Computed values

R-3c LaCuO3(01-12) on Pm-3m PrHg(100), fit 3 by r2SCAN+rVV10 -> interfacial work of separation 7.21 J m⁻², minimum atom–atom distance between film and substrate 2.30 angstrom, work function difference (LaCuO3 minus PrHg) 3.20 eV